r2SCAN, intrinsic part, bands filled at 300 K predicts that Hf2MoPd [P4/mmm] has an unconventional spin Hall conductivity (r²SCAN, spin polarisation along the spin flow) of 68 ħ/e S/cm and a σSH (r2SCAN) of 35 ħ/e S/cm.
r2SCAN, intrinsic part, bands filled at 300 K gives Pd3Se2 [R32, rhombohedral] an unconventional spin Hall conductivity (r²SCAN, spin polarisation along the spin flow) of 116 ħ/e S/cm and a σSH (r2SCAN) of 221 ħ/e S/cm.
r2SCAN, intrinsic part, bands filled at 300 K gives Cu2GeTe2S [Imm2, orthorhombic] an unconventional spin Hall conductivity (r²SCAN, spin polarisation along the spin flow) of 115 ħ/e S/cm and a σSH (r2SCAN) of -28 ħ/e S/cm.
r2SCAN, intrinsic part, bands filled at 300 K predicts that YPtAs [P63/mmc, hexagonal] has an unconventional spin Hall conductivity (r²SCAN, spin polarisation along the spin flow) of 16 ħ/e S/cm and a σSH (r2SCAN) of 113 ħ/e S/cm.
r2SCAN, intrinsic part, bands filled at 300 K gives Y2Rh3Al [R-3m, rhombohedral] an unconventional spin Hall conductivity (r²SCAN, spin polarisation along the spin flow) of 4 ħ/e S/cm and a σSH (r2SCAN) of 115 ħ/e S/cm.
r2SCAN, intrinsic part, bands filled at 300 K gives HfRuGe [P-62m, hexagonal] an unconventional spin Hall conductivity (r²SCAN, spin polarisation along the spin flow) of 321 ħ/e S/cm and a σSH (r2SCAN) of -237 ħ/e S/cm.
r2SCAN, intrinsic part, bands filled at 300 K predicts that Tl2SnTe5 [I4/mcm, tetragonal] has an unconventional spin Hall conductivity (r²SCAN, spin polarisation along the spin flow) of 10 ħ/e S/cm and a σSH (r2SCAN) of 29 ħ/e S/cm.
r2SCAN, intrinsic part, bands filled at 300 K predicts that La5Pb3P [P63/mcm, hexagonal] has an unconventional spin Hall conductivity (r²SCAN, spin polarisation along the spin flow) of 113 ħ/e S/cm and a σSH (r2SCAN) of -164 ħ/e S/cm.
r2SCAN, intrinsic part, bands filled at 300 K predicts that Hf2TlC [P63/mmc] has an unconventional spin Hall conductivity (r²SCAN, spin polarisation along the spin flow) of 232 ħ/e S/cm and a σSH (r2SCAN) of -465 ħ/e S/cm.
r2SCAN, intrinsic part, bands filled at 300 K predicts that Ta3B2 [P4/mbm, tetragonal] has an unconventional spin Hall conductivity (r²SCAN, spin polarisation along the spin flow) of 68 ħ/e S/cm and a σSH (r2SCAN) of -637 ħ/e S/cm.
r2SCAN, intrinsic part, bands filled at 300 K gives ScSe5 [Cmcm, orthorhombic] an unconventional spin Hall conductivity (r²SCAN, spin polarisation along the spin flow) of 46 ħ/e S/cm and a σSH (r2SCAN) of 58 ħ/e S/cm.
r2SCAN, intrinsic part, bands filled at 300 K predicts that As3O3S [R-3, rhombohedral] has an unconventional spin Hall conductivity (r²SCAN, spin polarisation along the spin flow) of 134 ħ/e S/cm and a σSH (r2SCAN) of 109 ħ/e S/cm.
r2SCAN, intrinsic part, bands filled at 300 K gives beta-WB an unconventional spin Hall conductivity (r²SCAN, spin polarisation along the spin flow) of 178 ħ/e S/cm and a σSH (r2SCAN) of -228 ħ/e S/cm.
r2SCAN, intrinsic part, bands filled at 300 K gives Zr2PbC MAX phase an unconventional spin Hall conductivity (r²SCAN, spin polarisation along the spin flow) of 150 ħ/e S/cm and a σSH (r2SCAN) of -219 ħ/e S/cm.
r2SCAN, intrinsic part, bands filled at 300 K gives La5Pb3C [P63/mcm, hexagonal] (remark: without its moments) an unconventional spin Hall conductivity (r²SCAN, spin polarisation along the spin flow) of 93 ħ/e S/cm and a σSH (r2SCAN) of 221 ħ/e S/cm.
r2SCAN, intrinsic part, bands filled at 300 K gives YSc2 [R-3m, rhombohedral] (remark: without its moments) an unconventional spin Hall conductivity (r²SCAN, spin polarisation along the spin flow) of 33 ħ/e S/cm and a σSH (r2SCAN) of 132 ħ/e S/cm.
r2SCAN, intrinsic part, bands filled at 300 K gives Zr4Se [P2/c, monoclinic] an unconventional spin Hall conductivity (r²SCAN, spin polarisation along the spin flow) of 40 ħ/e S/cm and a σSH (r2SCAN) of -56 ħ/e S/cm.
r2SCAN, intrinsic part, bands filled at 300 K gives Ta4BeAl [P4/mcc, tetragonal] an unconventional spin Hall conductivity (r²SCAN, spin polarisation along the spin flow) of 151 ħ/e S/cm and a σSH (r2SCAN) of -386 ħ/e S/cm.
r2SCAN, intrinsic part, bands filled at 300 K gives NbIr [Pmma, orthorhombic] an unconventional spin Hall conductivity (r²SCAN, spin polarisation along the spin flow) of 189 ħ/e S/cm and a σSH (r2SCAN) of 208 ħ/e S/cm.
r2SCAN, intrinsic part, bands filled at 300 K gives ZrTe5 [Cmcm, orthorhombic] an unconventional spin Hall conductivity (r²SCAN, spin polarisation along the spin flow) of 208 ħ/e S/cm and a σSH (r2SCAN) of 125 ħ/e S/cm.
r2SCAN, intrinsic part, bands filled at 300 K gives AlSnBi [I4mm, tetragonal] an unconventional spin Hall conductivity (r²SCAN, spin polarisation along the spin flow) of 674 ħ/e S/cm and a σSH (r2SCAN) of 881 ħ/e S/cm.
r2SCAN, intrinsic part, bands filled at 300 K predicts that LiThRh2 [P4/mmm, tetragonal] has an unconventional spin Hall conductivity (r²SCAN, spin polarisation along the spin flow) of 17 ħ/e S/cm and a σSH (r2SCAN) of 206 ħ/e S/cm.
r2SCAN, intrinsic part, bands filled at 300 K predicts that Cu2SiTe3 [Imm2, orthorhombic] has an unconventional spin Hall conductivity (r²SCAN, spin polarisation along the spin flow) of 129 ħ/e S/cm and a σSH (r2SCAN) of 118 ħ/e S/cm.
r2SCAN, intrinsic part, bands filled at 300 K predicts that SrPdTl2 [Cmcm, orthorhombic] has an unconventional spin Hall conductivity (r²SCAN, spin polarisation along the spin flow) of 193 ħ/e S/cm and a σSH (r2SCAN) of 374 ħ/e S/cm.